Task: estimate the DFT-r2SCAN result for Ga2 N1 Nb4 (Pbam).
Answer: ħω_p 2.91 eV, Fermi-surface rms average of vF 3.51 ×10⁵ m/s, product of resistivity and mean free path 21.5 ×10⁻¹⁶ Ω m², smallest principal plasma frequency 1.88 eV, largest intraband plasma frequency 4.22 eV and resistivity × MFP along the best axis 10.6 ×10⁻¹⁶ Ω m²